Computed values

[B3LYP-D4/C-PCM with no outer waters] [MnCl(OH)(H₂O)₄] in water, octahedral, sextet (remark: a structure keeps a stray imaginary mode): r(Mn–Cl) = 2.418 angstrom, d(Mn–OH) = 2.085 angstrom, shortest manganese–water bond length = 2.268 angstrom, maximum Mn–O(water) bond length = 2.369 angstrom